Calculated properties

Q: What does HSE06 on r2SCAN+rVV10 geometries give for a 6-layer stack of BN in Ab Bc Ab Ca Bc Ca stacking (sites lettered from the bottom, anions in capitals) (remark: not checked against measurements)?
A: The VBM weight on layer 6 from the bottom is 16 %, the conduction band minimum at M relative to the top vacuum level is -1.138 eV, the CBM weight on layer 1 from the bottom is 6 %, the CBM weight on layer 2 from the bottom is 41 %, the CBM weight on layer 3 from the bottom is 31 % and the CBM weight on layer 4 from the bottom is 16 %.

Task: estimate the binary-encounter-Bethe (BEB) theory on G0W0 levels//ωB97X-D3(BJ) result for gaseous SnCl2Br (name: bromodichlorotin) (remark: not checked against measurements).
Answer: total ionization cross section at an incident electron energy of 10 eV 0.0343 Å², total ionization cross section at an incident electron energy of 12 eV 0.405 Å², total ionization cross section at an incident electron energy of 15 eV 2.79 Å², total ionization cross section at an incident electron energy of 20 eV 6.71 Å², total ionization cross section at an incident electron energy of 30 eV 11.5 Å² and total ionization cross section at an incident electron energy of 50 eV 14.7 Å²

Task: estimate the HSE06 ΔSCF on r2SCAN geometries result for the nearest metal to an H on metal at an O vacancy holding one H (charge -1; with two electrons trapped on metals) in amorphous In-Ga-O with In:Ga = 1:5 (remark: not checked against measurements; a learned potential made the glass; without the cell's charged background, about 0.2 eV higher per unit of positive charge; some sites may ionize in a larger cell; some sites include a lasting rearrangement of the glass; most sites are probably less stable than at charge +1).
Answer: avg. ΔBE(Ga 2p) (22 Ga sites, vs. mean Ga BE of the defect-free film) -0.25 eV, lowest Ga 2p chemical shift from the mean gallium binding energy in the defect-free film (22 sites where the atom is gallium) -1.06 eV, Ga 2p BE shift vs. the defect-free film's Ga mean (highest of 22 sites occupied by Ga) 0.56 eV, Ga 2p XPS binding energy shift from the gallium average of the defect-free film, mean of the 11 sites coordinated to 3 O and 1 H -0.27 eV and Ga 2p XPS binding energy shift from the gallium average of the defect-free film, mean of the 10 sites coordinated to 4 O and 1 H -0.17 eV

Task: estimate the harmonic transition-state theory on r2SCAN+rVV10//rev-vdW-DF2 result for the surface reaction SiH3CH3* → SiH2CH3* + H* on silicon-terminated tetragonal MoSi2(112) precovered with 1.8 C6H6/nm² (surface cell area 1.65 nm²) (remark: the same calculation in rev-vdW-DF2 missed its lab check on clean surfaces' barriers; an adsorbed state may be short-lived).
Answer: log10 of the reverse rate constant in s⁻¹ at 300 °C, per site at unit coverages 2.2